{"formula": "O2 on clean Nb(110)", "case": "coverage 0.81 per nm², reacted: split into 2 × O (on Nb), 1 O-O bond opened", "xc": "vdW-DF2", "length of the shortest adsorbate-to-surface O-Nb bond [Å]": 2.06}